We ran DD-PBE0 on HSE06 geometries on the N_i defect in c-boron nitride (charge +1, spin 1, about D2d symmetry, nucleus: B with 4 N at 1.55 to 1.56 Å, 6.04 Å from the atom with the most spin, mean of 8 alike) and found that its ¹¹B isotropic HFCC is 0.89 MHz, its dipolar hyperfine coupling T of ¹¹B (A∥ = a_iso + 2T) is 0.07 MHz, its boron-11 quadrupole coupling constant (QCC) is 0.06 MHz and its Voronoi atomic spin population ρ is 0.001 electrons.